Calculated properties

Crystal, Case, Theory, Remark, Result
wurtzite AlN, "pair made of a magnesium-for-aluminum substitution and a hydrogen interstitial, charge -1, spin 1/2, about Cs symmetry, nucleus: Al with 4 N at 1.84 to 1.91 Å, 3.9 Å from the atom with the most spin, mean of 2 alike", HSE06 hybrid DFT, this charge is never the stable one, ²⁷Al CQ -3.81 MHz; asymmetry parameter η 0.60; Voronoi atomic spin population ρ 0.015 electrons; Ns↑ − Ns↓ in the atom's PAW sphere 0.005 electrons; site-projected net spin of p character (PAW sphere) 0.008 electrons; d-projected spin magnetization within the atom's PAW sphere 0.002 electrons
theta-Al2O3, "pair made of a silicon-for-aluminum substitution and a silicon-for-aluminum substitution, charge -1, spin 1/2, on the Al site with 4 O at a mean 1.77 Å and the Al site with 6 O at a mean 1.93 Å, about Cs symmetry, nucleus: Al with 6 O at 1.84 to 1.98 Å, 3.23 Å from the atom with the most spin, mean of 2 alike", PBEsol on HSE06 geometries, this charge is never the stable one, ²⁷Al CQ -4.14 MHz; Voronoi atomic spin population ρ 0.012 electrons